r²SCAN run on a-Si0.9Ca0.1O1.453N0.298 (remark: a learned potential made the glass) finished: total dielectric constant (electronic + ionic) = 5.52
r²SCAN run on a-Si0.54Zr0.25Al0.21O0.74N0.77 (remark: a learned potential made the glass) finished: total dielectric constant (electronic + ionic) = 12.0
r2SCAN+rVV10 run on a-Sn14Se86 (remark: a learned potential made the glass) finished: dens. = 4.520 g/cm³, elastic modulus = 13.2 GPa, average CN = 2.31, average bond length = 2.469 Å, formation energy relative to the pure elements = -0.0556 eV per atom
r2SCAN+rVV10 run on a-(Al2O3)0.426(HfO2)0.279(La2O3)0.124(TiO2)0.171 (remark: a learned potential made the glass) finished: dens. = 5.228 g/cm³, elastic modulus = 134 GPa, avg. CN of cations = 5.48, average bond length = 2.044 Å, formation energy relative to the pure elements = -3.44 eV per atom
r²SCAN run on a-(SiO2)0.638(Al2O3)0.227(CaO)0.135 (remark: a learned potential made the glass) finished: total dielectric constant (electronic + ionic) = 6.19
r²SCAN run on a-Si0.62Mg0.17Y0.11Al0.1O0.593N0.755 (remark: a learned potential made the glass) finished: total dielectric constant (electronic + ionic) = 10.1
r²SCAN run on a-(SnO2)0.658(Ga2O3)0.195(In2O3)0.148 (remark: a learned potential made the glass) finished: total dielectric constant (electronic + ionic) = 14.3
r2SCAN+rVV10 run on a-(SiO2)0.731(P2O5)0.126(Na2O)0.072(BaO)0.072 (remark: a learned potential made the glass) finished: dens. = 2.572 g/cm³, elastic modulus = 50.0 GPa, avg. CN of cations = 4.36, average bond length = 1.845 Å, formation energy relative to the pure elements = -2.80 eV per atom
r2SCAN with HSE06's shift run on a-(Ta2O5)0.53(Sc2O3)0.47 (remark: a learned potential made the glass) finished: theoretical Tauc bandgap Eg = 4.96 eV, n at 633 nm = 2.118
r2SCAN with HSE06's shift run on a-(Al2O3)0.37(MgO)0.384(SiO2)0.247 (remark: a learned potential made the glass) finished: theoretical Tauc bandgap Eg = 5.44 eV, n at 633 nm = 1.640
r2SCAN+D3 run on amorphous Ge20Sb13Te67 (remark: a learned potential made the glass) finished: energy of formation (E_form) = 0.0327 eV per atom
r2SCAN+rVV10 run on a-Ge5Si18Te77 (remark: a learned potential made the glass) finished: dens. = 4.871 g/cm³, elastic modulus = 16.1 GPa, average CN = 2.52, average bond length = 2.629 Å, formation energy relative to the pure elements = 0.0524 eV per atom
r2SCAN+rVV10 run on amorphous Ta73Al21Ti6 oxide (remark: a learned potential made the glass) finished: dens. = 6.515 g/cm³, elastic modulus = 91.5 GPa, avg. CN of cations = 5.33, average bond length = 1.922 Å, formation energy relative to the pure elements = -3.06 eV per atom
r2SCAN with HSE06's shift run on amorphous Si79Al12Zr9 oxynitride with 66% N (remark: a learned potential made the glass) finished: theoretical Tauc bandgap Eg = 3.73 eV, n at 633 nm = 1.964
r2SCAN with HSE06's shift run on amorphous Si5Se95 (remark: a learned potential made the glass; this method failed a lab check: Tauc gap, between like materials) finished: theoretical Tauc bandgap Eg = 1.47 eV
r2SCAN with HSE06's shift run on a-(HfO2)0.895(Al2O3)0.105 (remark: a learned potential made the glass) finished: theoretical Tauc bandgap Eg = 5.47 eV, n at 633 nm = 2.049
r2SCAN+rVV10 run on a-Ge20Te21Se59 (remark: a learned potential made the glass) finished: dens. = 4.589 g/cm³, elastic modulus = 15.3 GPa, average CN = 2.43, average bond length = 2.458 Å, formation energy relative to the pure elements = -0.0938 eV per atom
r²SCAN run on a-(SiO2)0.63(Y2O3)0.233(Al2O3)0.137 (remark: a learned potential made the glass) finished: energy of formation (E_form) = -3.261 eV per atom
r2SCAN with HSE06's shift run on a-(SiO2)0.675(Al2O3)0.245(P2O5)0.079 (remark: a learned potential made the glass) finished: theoretical Tauc bandgap Eg = 6.70 eV, n at 633 nm = 1.515
r2SCAN+rVV10 run on a-Ge29Si37Te34 (remark: a learned potential made the glass) finished: dens. = 4.517 g/cm³, elastic modulus = 47.5 GPa, average CN = 3.33, average bond length = 2.504 Å, formation energy relative to the pure elements = 0.111 eV per atom
r2SCAN+rVV10 run on a-(SnO2)0.6(ZnO)0.25(WO3)0.15 (remark: a learned potential made the glass) finished: dens. = 6.426 g/cm³, elastic modulus = 97.2 GPa, avg. CN of cations = 5.50, average bond length = 2.025 Å, formation energy relative to the pure elements = -1.80 eV per atom
r2SCAN with HSE06's shift run on a-Si0.6B0.22Al0.18O0.881N0.612 (remark: a learned potential made the glass) finished: theoretical Tauc bandgap Eg = 5.22 eV, n at 633 nm = 1.694
r2SCAN with HSE06's shift run on a-(HfO2)0.734(Al2O3)0.266 (remark: a learned potential made the glass) finished: theoretical Tauc bandgap Eg = 5.73 eV, n at 633 nm = 1.969
r²SCAN run on a-(In2O3)0.355(SnO2)0.369(SiO2)0.213(Al2O3)0.064 (remark: a learned potential made the glass) finished: total dielectric constant (electronic + ionic) = 13.4